Calculated properties

At the r2SCAN meta-GGA level, O4RbRu [Pnma, no. 62] shows a formation energy of -1.22 eV per atom.
According to HSE06 hybrid DFT, O3TaTl [I4_1md, no. 109] has a calculated least direct gap of 2.22 eV.
At the DFT (PBE) level, L21 Cu2InLa shows a formation energy of -0.28 eV per atom.
According to DFT (PBE), MnNiRhSn [F-43m] has a magnetic moment of 1.09 μB per atom. As measured, MnNiRhSn (L2_1 Heusler, Fm-3m) has a saturation moment per atom of 1.01 μB.
At the r2SCAN meta-GGA level, CeFeSi [P4/nmm, no. 129] shows a magnetic moment of 0.00 μB per atom.
According to DFT (PBE), Cs2PdAs2 [Cmcm] has a magnetic moment of 0.00 μB per atom.
According to r2SCAN meta-GGA, AuLiO2 [P4_2/mmc, no. 131] has a formation energy of -1.02 eV per atom.
At the PET-MAD, harmonic (on a structure that the potential relaxed and DFT didn't) level, C2CaO5 [Fdd2, no. 43] shows a lowest optical phonon at Γ (negative if imaginary) by a learned potential of -70 cm⁻¹, a highest phonon at Γ without the LO shift by a learned potential of 1719 cm⁻¹, a lowest phonon among the waves that double the cell (negative if imaginary) by a learned potential of -29 cm⁻¹, a most imaginary phonon (negative, or 0 if there is none) by a learned potential of -70 cm⁻¹ and a top of the phonon spectrum by a learned potential of 1793 cm⁻¹.